Simulation summary

Crystal, System, Method, Remark, Result
"SiH₄* → SiH₃* + H* on F-precovered, Si-terminated tetragonal MoSi₂(112) (14.5 F/nm²)", surface cell area 1.24 nm², rev-vdW-DF2, "not checked against measurements; the surface itself rearranges; the layer rearranges into a higher form than its reference, and a lower one may exist; an adsorbed state may be short-lived; the layer has a lower arrangement that the search missed; may include a further rebuilding of the surface", reaction energy at infinite separation of the adsorbed species 0.17 eV
"(2×1) Si(100) with H on every dimer atom, one each", "etch step F2(g) → F (on a further Si) + F (on a further Si), with the surface's Si-Si parted (the first reaction of F2 near the Si-Si dimer bond of (*O)2(*SiH)SiH; O inserted in two of its back bonds), 1.18 nm² surface cell", r2SCAN+rVV10, not checked against measurements, reaction energy with the separated reactants as the zero of energy -7.01 eV
CHCO(ads) → CHC(ads) + O(ads) on Rh(111) at a CH₃C precoverage of 6.0 nm⁻², surface cell area 1.01 nm², optB88-vdW//rev-vdW-DF2, not checked against measurements, reaction energy at infinite separation of the adsorbed species 0.99 eV
the reaction CH2CH* → C2H2* + H* on Ru(10-15), -, optB88-vdW//rev-vdW-DF2, not checked against measurements, reaction energy at infinite separation of the adsorbed species -0.60 eV
surface reaction BF₂_ads → BF_ads + F_ads on single-crystal Mo(110), -, r2SCAN+rVV10//rev-vdW-DF2, not checked against measurements, reaction energy at infinite separation of the adsorbed species -0.61 eV
clean (0001) surface of cobalt, "reaction Ru(tmm)(CO)3 → C7H5O3Ru* + H* (by C-H scission; Ru(tmm)(CO)3 = tricarbonyl(trimethylenemethane)ruthenium) at a full inhibitor layer of aniline (bound by aniline → C6H6N* + ½ H2; 2.0 per nm²), less one molecule per cell,, 1.47 nm² supercell", rev-vdW-DF2//r2SCAN+rVV10, "not checked against measurements; other bonds change too; the inhibitors move aside, over an unknown barrier", reaction energy from the separated reactants to the adsorbed products -3.32 eV
clean (110) surface of tungsten, "reaction MoCl5 → MoCl4* + Cl* at a full inhibitor layer of trimethoxy(propyl)silane (bound by Si(nPr)(OMe)3 → SiC5H13O2* + CH2O* + ½ H2; 2.0 per nm²), less one molecule per cell,, 1.48 nm² supercell", rev-vdW-DF2//r2SCAN+rVV10, not checked against measurements; other bonds change too; the reference layer relaxed to a lower form, reaction energy from the separated reactants to the adsorbed products -6.17 eV
reaction Ni(tmeda)Cl* + Al(C2H5)3Cl* → Ni(tmeda)(C2H5)Cl* + Al(C2H5)2Cl* on Al/Ni-terminated NiAl(110), tmeda: tetramethylethylenediamine, optB88-vdW//rev-vdW-DF2, this method puts whole depositions too far uphill, reaction energy at infinite separation of the adsorbed species 0.38 eV
hydroxylated beta-Ga₂O₃ (010) surface with 5.8 terminal and 5.8 bridging OH groups per square nanometre, "reaction O-GaMe2* + O3 → O-GaMe(OOOMe)* (oxidant's insertion; following O-H* + GaMe3 → O-GaMe2* + CH4; the grafted Ga is bonded to one O and one OH of the surface), 1.37 nm² surface cell", ωB97M-V//r2SCAN+rVV10, not checked against measurements, "reaction energy with the separated reactants as the zero of energy, to the product -3.77 eV"
C6* (chain) → CCCCC* + C* on Al-terminated Al₃Ti(110), chain-C6: a chain of bare carbon atoms, r2SCAN+rVV10//rev-vdW-DF2, not checked against measurements, reaction energy at infinite separation of the adsorbed species 0.46 eV
the reaction AlF3* → AlF2* + F* on Al-terminated γ-TiAl(110), -, r2SCAN+rVV10//rev-vdW-DF2, this method puts whole depositions too far uphill; the slab's lower magnetic state isn't used, reaction energy at infinite separation of the adsorbed species 0.60 eV
reaction CHNH* → HCN* + H* on Si-terminated ZrSi2(021) (axes c < a < b), -, RPBE//rev-vdW-DF2, not checked against measurements, reaction energy at infinite separation of the adsorbed species 0.18 eV
CH₃CH₂CH₂CH* → CH₃CH₂CH₂C* + H* on the Si-terminated tetragonal WSi₂(112) surface, -, rev-vdW-DF2, not checked against measurements, reaction energy at infinite separation of the adsorbed species -0.38 eV
clean (111) surface of copper, "reaction Ru(EtCp)(NC4H4) → Ru(NC4H4)* + EtCp* (Ru(EtCp)(NC4H4) = (ethylcyclopentadienyl)(pyrrolyl)ruthenium), 0.88 nm² supercell", r2SCAN+rVV10, not checked against measurements, reaction energy from the separated reactants to the adsorbed products -0.57 eV
elementary step *OH → *H + *O on the Si-terminated (111) surface of CoSi₂, -, rev-vdW-DF2, not checked against measurements, reaction energy at infinite separation of the adsorbed species 0.22 eV
"hydroxylated monoclinic ZrO2(-111), with 2.3 terminal OH, 2.3 bridging OH and 2.3 H2O per nm²", "reaction O-H* + GaMe3 → O-GaMe2* + CH4 (first ligand exchange), 1.33 nm² surface cell", ωB97M-V//r2SCAN+rVV10, not checked against measurements, "energy of reaction between isolated reactants and isolated products -2.05 eV; energy of the adsorbed products relative to the separated reactants, before desorption -2.35 eV; energy of desorption of the gaseous product 0.30 eV"
elementary step SiH₂Cl* → SiHCl* + H* on the Si-terminated (011) surface of PtSi (axes b < a < c), -, RPBE//rev-vdW-DF2, not checked against measurements, reaction energy at infinite separation of the adsorbed species -0.17 eV
hydrogenated a-SiCN containing 39 atom % H (Si₃₆N₂₂C₂₈H₅₄ supercell), "reaction Si-N + H2S → Si-SH + H-N of one molecule with one Si-N bond, breaking one 1.79 Å bond picked to give a low-energy product, where the target Si has 4 bonds to N and the outgoing N has 3 to Si, the breaking one meeting the others at 112° and 127°", PBE0-D3(BJ) on r2SCAN+rVV10 geometries, the same calculation in r2SCAN+rVV10 missed its lab check on reaction energies; the glass is a bond-switching model, product-state energy with the free molecule plus empty glass as the zero of energy (negative = more stable) -1.31 eV
the reaction Ta(CH2)* → Ta* + CH2* on Al-terminated Al3Ta(110), -, optB88-vdW//rev-vdW-DF2, this method puts whole depositions too far uphill, reaction energy at infinite separation of the adsorbed species 0.62 eV
"amorphous Si₂N₂O substrate exposing 1.7 NH₂, 3.4 OH and 3.4 NH sites per square nanometer", "reaction O-H* + B2H6 → O-BH2* + BH3* + H2 (with further changes of bonds), 1.18 nm² supercell", optB88-vdW//r2SCAN+rVV10, not checked against measurements; its edge-sharing tetrahedra may be unusually reactive; one patch of a glass that a learned potential made; other bonds change too; the gaseous product is hardly bound there; the slab has a lower form, reaction energy from the separated reactants to the adsorbed products -0.37 eV
GeO₂ glass, "reaction Ge-O + HF → Ge-F + H-O of one molecule with one Ge-O bond, single reaction site picked for a low TS: breaking bond 1.76 Å, first shell of attacked Ge 4 O, first shell of leaving O 2 Ge, angle at leaving atom 110°", r2SCAN+rVV10, this method missed its lab check on reaction energies; a learned potential made the glass; the attacked bond doesn't fully break, product-state energy with the free molecule plus empty glass as the zero of energy (negative = more stable) -0.68 eV
β-Si₃N₄(0001) with a mixed termination of Si-H at 6.0 nm⁻² and NH at 6.0 nm⁻², "reaction BuSH → SBu* + H* (by S-H scission, opening one of the surface's Si-N bonds; BuSH = butanethiol), 1.50 nm² supercell", r2SCAN+rVV10, not checked against measurements, reaction energy from the separated reactants to the adsorbed products 0.52 eV
amorphous HfO2 with 6.7 OH per nm², "reaction [C4H9O3P]H* + Hf(MeCp)2Me(OMe) → [C4H9O3P]Hf(MeCp)2(OMe)* + CH4 (Hf(MeCp)2Me(OMe) = methoxo(methyl)bis(methylcyclopentadienyl)hafnium) at a full inhibitor layer of butylphosphonic acid (bound by BuPO3H2 + OH* → PC4H10O3* + H2O; 3.3 per nm²), less one molecule per cell,, 1.19 nm² cell", rev-vdW-DF2//r2SCAN+rVV10, not checked against measurements; one patch of a glass that a learned potential made, "reaction energy from the separated reactants to the adsorbed products -2.12 eV; ΔE, separated reactants → separated products -1.92 eV"
"methylated amorphous SiO2 (a model of SiOCH), with 2.8 Si-CH3 and 1.4 OH per nm²", "reaction [C4H12NSi]* + Ru(chd)(CO)3 → [C4H12NSi]Ru(chd)(CO)2* + CO (Ru(chd)(CO)3 = tricarbonyl(1,3-cyclohexadiene)ruthenium) at a full inhibitor layer of bis(dimethylamino)dimethylsilane (bound by SiMe2(NMe2)2 + H* → SiC4H12N* + C2H7N; 0.7 per nm²), 1.45 nm² cell", ωB97M-V//r2SCAN+rVV10, not checked against measurements; one patch of a glass that a learned potential made; the slab may have a lower form, "reaction energy from the separated reactants to the adsorbed products 0.30 eV; ΔE, separated reactants → separated products 0.45 eV"